splitting of chemisorbed CH₃I into adsorbed CH₃ and an iodine adatom on Si-terminated NiSi₂(111) was studied in RPBE//rev-vdW-DF2 (remark: the reactant is unbound in this method, so this means little), where its E_a from the adsorbed reactant equals 0.76 eV.